TlBi2Cl7 (space group P-1) was studied in r²SCAN shifted to the HSE06 gap + spin-orbit coupling, where its index of refraction at 589 nm approximately perpendicular to the bc-plane equals 2.26, its real part of the refractive index at 589 nm with the electric field 5° off the b axis equals 2.29 and its n (λ = 589 nm, E nearly ⊥ ab) equals 2.30.